{"compound": "a free-standing (010) film of 6 cation layers cut from non-polar orthorhombic (Pbcn) Hf0.5Zr0.5O2", "system": "indexed on a 4.9 × 5.7 × 5.2 Å cell, Hf and Zr in alternate planes, with 1 H2O taken up on each face per 26 Å² cell", "method": "r2SCAN+rVV10", "remark": "not checked against measurements; it may have no barrier to the lower form; sensitive to the arrangement of H; only metastable", "vacuum-level difference ΔE_vac between the two sides (absolute value) [eV]": 0.39, "ionisation potential shift relative to the clean slab (measured from the bulk valence band maximum, averaged over the two faces) [eV]": -0.19}
{"compound": "a free-standing (-111) film of 8 cation layers cut from monoclinic (P21/c) ZrO2", "system": "with 4 H2O taken up on each face per 44 Å² cell", "method": "r2SCAN+rVV10", "remark": "not checked against measurements; some molecules are loosely bound and turn easily; sensitive to the arrangement of H", "vacuum-level difference ΔE_vac between the two sides (absolute value) [eV]": 0.06, "ionisation potential shift relative to the clean slab (measured from the bulk valence band maximum, averaged over the two faces) [eV]": -1.56}
{"compound": "slab model of the tetragonal HfO₂ (100) surface (P42/nmc, free-standing, 8 cation layers)", "system": "indexing cell 3.6 Å × 3.6 Å × 5.2 Å, NH₃ uptake of 1 per 37 Å² per side", "method": "r2SCAN on r2SCAN+rVV10 geometries", "remark": "not checked against measurements; it may have no barrier to the lower form; sensitive to the arrangement of H; only metastable", "vacuum-level difference ΔE_vac between the two sides (absolute value) [eV]": 0.00}